Calculated properties

* O at the asymmetric 35.4° grain boundary (1 -4 1)/(-11 -4 5) (Σ27) in fcc Cu, lowest-energy structure located, 9.83 solutes per nm²: r2SCAN + Landauer transport (remark: this method missed its lab check on pure metals' clean boundaries; the solute changed the boundary's structure; a lower structure may exist) solute-induced increase in specific grain boundary resistance 1.85 fΩ m², resistance–area product (RA) 2.02 fΩ m², average reflection probability R 69.6 %, area-normalised Landauer conductance, G/A 0.3442 ×10¹⁵ S/m²